First-principles data

Crystal; Space group; Case; Method; Calculated smallest direct gap [eV]
KLaZrSnO6; I-4; +2% biaxial strain in the (110) plane, other dimensions held; r²SCAN+rVV10; 4.099